Simulation summary

- monoclinic Cu2SiS3 (space group Cc), -1.5% biaxial strain in the (001) plane: PBEsol (remark: doubtful) one-third of the trace of the high-frequency dielectric tensor 9.464, direction-averaged n(0) 3.076
- Mg2HgZnTe4 (space group Pmm2, orthorhombic): PBEsol (remark: doubtful) one-third of the trace of the high-frequency dielectric tensor 8.173, direction-averaged n(0) 2.859
- Rb4Au4Se2TeS (space group Imm2): r2SCAN one-third of the trace of the high-frequency dielectric tensor 4.429, direction-averaged n(0) 2.105
- PbTiF6 (space group Fm-3m, cubic), +3% [001] uniaxial strain, lateral dimensions fixed: r2SCAN one-third of the trace of the high-frequency dielectric tensor 2.346, direction-averaged n(0) 1.532, birefringence (ne − no) -0.004
- RbHI2 (space group I4/mcm): PBEsol one-third of the trace of the high-frequency dielectric tensor 3.496, direction-averaged n(0) 1.870, birefringence (ne − no) -0.284
- ZnSnSeO6 (space group P312, trigonal), keeping the CdSnSeO6 lattice: PBEsol (remark: doubtful) one-third of the trace of the high-frequency dielectric tensor 5.220
- Si5GeS12 (space group C2, monoclinic): PBEsol one-third of the trace of the high-frequency dielectric tensor 4.523, direction-averaged n(0) 2.127
- BaScAgSe3 (space group Cmcm, orthorhombic): PBEsol (remark: doubtful) one-third of the trace of the high-frequency dielectric tensor 8.953, direction-averaged n(0) 2.992
- AgAlSTe (space group Cc, monoclinic): r2SCAN one-third of the trace of the high-frequency dielectric tensor 6.505, direction-averaged n(0) 2.550
- Cs4Cd2SeS3 (space group Cm, monoclinic): PBEsol one-third of the trace of the high-frequency dielectric tensor 4.290, direction-averaged n(0) 2.071
- Mg2AlIn3O8 (space group R-3m, rhombohedral): r²SCAN+D3(BJ) one-third of the trace of the high-frequency dielectric tensor 3.504, direction-averaged n(0) 1.872, birefringence (ne − no) -0.013
- Na2LaAgI6 (space group P-3m1): r2SCAN one-third of the trace of the high-frequency dielectric tensor 2.660, direction-averaged n(0) 1.631, birefringence (ne − no) 0.097
- SrC2-II: PBEsol one-third of the trace of the high-frequency dielectric tensor 3.701, direction-averaged n(0) 1.924
- Na2SrO2 (space group P-3m1, trigonal): PBEsol one-third of the trace of the high-frequency dielectric tensor 3.433, direction-averaged n(0) 1.853, birefringence (ne − no) -0.021
- LuGaNb2O8 (space group Cm, monoclinic): r2SCAN one-third of the trace of the high-frequency dielectric tensor 4.203, direction-averaged n(0) 2.050
- TlHI2 (space group I4/mcm, tetragonal): r2SCAN one-third of the trace of the high-frequency dielectric tensor 5.042, direction-averaged n(0) 2.245
- Cs2KRbCa4Sb4 (space group I4mm, tetragonal): LDA one-third of the trace of the high-frequency dielectric tensor 6.481, direction-averaged n(0) 2.546
- LaLuCu2O2Se2 (space group P4mm, tetragonal), keeping the LaLuCu2O2Te2 lattice: r2SCAN (remark: doubtful) one-third of the trace of the high-frequency dielectric tensor 7.451, direction-averaged n(0) 2.730
- LuScB2O6 (space group R-3), on the lattice of LuAlB2O6: r²SCAN+D3(BJ)-ATM one-third of the trace of the high-frequency dielectric tensor 3.516, direction-averaged n(0) 1.875, birefringence (ne − no) -0.077
- KRb3AuICl2 (space group Pm): PBEsol one-third of the trace of the high-frequency dielectric tensor 2.897, direction-averaged n(0) 1.702
- Be2Sn2P3As (space group C2, monoclinic), -2.4% equibiaxial strain in (001): PBEsol (remark: doubtful) one-third of the trace of the high-frequency dielectric tensor 11.85, direction-averaged n(0) 3.443
- Cu3VS2Te2 (space group Cmm2, orthorhombic): PBEsol (remark: doubtful) one-third of the trace of the high-frequency dielectric tensor 10.18, average lattice thermal conductivity at 300 K 8.010 W m-1 K-1, directionally averaged lattice thermal conductivity at 300 K without isotope scattering 8.248 W m-1 K-1, direction-averaged n(0) 3.191
- Ga2AlPAs2 (space group I-4m2, tetragonal): PBEsol (remark: doubtful) one-third of the trace of the high-frequency dielectric tensor 11.37, average lattice thermal conductivity at 300 K 35.95 W m-1 K-1, lattice contribution to the thermal conductivity normal to the c axis at 300 K 39.74 W m-1 K-1, directionally averaged lattice thermal conductivity at 300 K without isotope scattering 36.75 W m-1 K-1, direction-averaged n(0) 3.372
- Ba2ZrSnO6 (space group Fm-3m, cubic): PBEsol one-third of the trace of the high-frequency dielectric tensor 4.681, direction-averaged n(0) 2.164, birefringence (ne − no) 0.000
- Ag7TaO6 (space group R3, rhombohedral): r2SCAN (remark: doubtful) one-third of the trace of the high-frequency dielectric tensor 6.117, direction-averaged n(0) 2.473
- ordered Ga2Te1.5Se1.5 (space group P1, triclinic), at a pressure of 2 GPa: PBEsol (remark: doubtful) one-third of the trace of the high-frequency dielectric tensor 10.58, direction-averaged n(0) 3.253
- Cu2Al2Te3Se (space group C2): PBEsol (remark: doubtful) one-third of the trace of the high-frequency dielectric tensor 9.853, direction-averaged n(0) 3.139
- NaCd2GaS4 (space group I-42m, tetragonal): r²SCAN+D3(BJ) one-third of the trace of the high-frequency dielectric tensor 4.839, direction-averaged n(0) 2.200, birefringence (ne − no) -0.021
- AgGaGeSe4 (space group I-4): PBEsol (remark: doubtful) one-third of the trace of the high-frequency dielectric tensor 9.717, direction-averaged n(0) 3.117
- ordered Mg0.5Cd0.5O (space group R3m, rhombohedral), at a pressure of 8 GPa: SOGGA (remark: doubtful) one-third of the trace of the high-frequency dielectric tensor 4.947, direction-averaged n(0) 2.224
- GaPO2S2 (space group P1, triclinic): EV93 one-third of the trace of the high-frequency dielectric tensor 3.570, direction-averaged n(0) 1.889
- Al3InSi2S2 (space group C2): PBEsol one-third of the trace of the high-frequency dielectric tensor 10.70, direction-averaged n(0) 3.271